Computed values

Within r2SCAN on HSE06 geometries, Si_i in 4H-SiC (4H polytype, charge +3, spin 1/2, about C3v symmetry, nucleus: C with 5 Si at 1.83 to 2.06 Å, 1.83 Å from the atom with the most spin, mean of 3 alike) (remark: this charge is never the stable one; in a test radical the isotropic part was over 25% off the all-electron value) is found to have an isotropic ¹³C hyperfine coupling a of 19.0 MHz and an axial ¹³C hyperfine coupling b (A∥ = a + 2b) of 4.08 MHz.